Compound & Space group & System & Functional & Remark & Result \\
\hline
Sr4Cu2Al3 & C2/m & (110) surface, 7.8 Å film & r2SCAN & - & density of states within about 0.2 eV of the Fermi level 0.766 states/eV per atom \\
Nb₂Cu & P4/nmm & - & vdW-DF-cx & - & density of states within about 0.2 eV of the Fermi level 0.784 states/eV per atom \\
MnRh5In4 & P4/mmm & - & PBEsol & - & density of states within about 0.2 eV of the Fermi level 0.431 states/eV per atom; spin polarisation near the Fermi level 15.33 %; shear modulus (Hill average) 63.97 GPa; Young's modulus (Hill average) 171.4 GPa; elastic constant C11 227.8 GPa; elastic constant C12 144.0 GPa \\
Rh₃Pt₇ & C2/m & (100)-oriented surface, 6.9 Å thick film & r²SCAN+SOC & doubtful & density of states within about 0.2 eV of the Fermi level 1.517 states/eV per atom \\
IrRh₂In₃ & Cmmm & (010)-oriented surface, 6.6 Å thick film & PBEsol & - & density of states within about 0.2 eV of the Fermi level 0.723 states/eV per atom \\
Hf2MnRh & - & (110) film, about 9 Å thick & HSE06 & - & density of states within about 0.2 eV of the Fermi level 0.359 states/eV per atom; spin polarisation near the Fermi level -28.96 %; largest spin moment on one atom 3.935 μB \\
hcp Ag & - & - & BLYP & - & density of states within about 0.2 eV of the Fermi level 0.274 states/eV per atom; mean Fermi velocity 13.95 10⁵ m/s \\
ZrSnSSe₃ & Pmn2₁ & sheet, N = 2 layers & rev-vdW-DF2 & - & density of states within about 0.2 eV of the Fermi level 0.202 states/eV per atom \\
YScSb₂ & - & (001) film, film thickness ~8 Å, {110}-oriented with respect to the parent cubic axes & WC+SOC & - & density of states within about 0.2 eV of the Fermi level 0.269 states/eV per atom \\
YWO₄ & Cmmm & (010)-oriented surface, 6.9 Å thick film & PBEsol & - & density of states within about 0.2 eV of the Fermi level 0.667 states/eV per atom \\
Hf₂Ni₄ZnGa & P3̄m1 & (101̄0)-oriented surface, 10.5 Å thick film & r²SCAN+rVV10 & - & density of states within about 0.2 eV of the Fermi level 0.549 states/eV per atom \\
ScSeS & C2/m & - & LDA & - & density of states within about 0.2 eV of the Fermi level 0.075 states/eV per atom \\
MgInAl & P4/nmm & (100)-oriented surface, 10.8 Å thick film & LDA & - & density of states within about 0.2 eV of the Fermi level 0.530 states/eV per atom \\
RhZnSn & F4̄3m & (110)-oriented surface, 8.6 Å thick film & HSE06 & - & density of states within about 0.2 eV of the Fermi level 0.409 states/eV per atom \\
Au₅Zn₂ & C2/c & (001)-oriented surface, 11.0 Å thick film & r2SCAN & - & density of states within about 0.2 eV of the Fermi level 0.277 states/eV per atom \\
ZrZn3 & P63/mmc & (0001) surface, 4.3 Å film & r2SCAN & doubtful & density of states within about 0.2 eV of the Fermi level 0.743 states/eV per atom \\
TiIrPdCu & F4̄3m & (110)-oriented surface, 8.5 Å thick film & PBEsol & - & density of states within about 0.2 eV of the Fermi level 0.522 states/eV per atom \\
BaSrCuGe & - & (11-20) film, slab thickness of about 9 Å, indexed in the ordered cell, Ba atoms nearest the surface replaced with Ca & PBEsol & - & density of states within about 0.2 eV of the Fermi level 0.696 states/eV per atom \\
Ag₃Te & I4/mmm & (100)-oriented surface, 6.4 Å thick film & EV93 & - & density of states within about 0.2 eV of the Fermi level 0.194 states/eV per atom \\
Hf2AlB6 & - & (10-10) film, about 9 Å thick ({11-20} on the underlying hexagonal axes), with Ti for the outermost Hf & HSE06 & - & density of states within about 0.2 eV of the Fermi level 0.347 states/eV per atom \\
IrRhZnSi & F4̄3m & - & r2SCAN & - & density of states within about 0.2 eV of the Fermi level 0.436 states/eV per atom; mean Fermi velocity 4.081 10⁵ m/s \\
Ag₂Cu₃Al₈ & Cmmm & (110)-oriented surface, 13.7 Å thick film & AM05 & - & density of states within about 0.2 eV of the Fermi level 0.327 states/eV per atom \\
V2WRh & P4/mmm & (110) surface, 6.4 Å film & HISS+SOC & - & density of states within about 0.2 eV of the Fermi level 0.521 states/eV per atom \\
Mo₂RhNi & Pmmm & (110)-oriented surface, 6.6 Å thick film & r2SCAN & - & density of states within about 0.2 eV of the Fermi level 1.097 states/eV per atom \\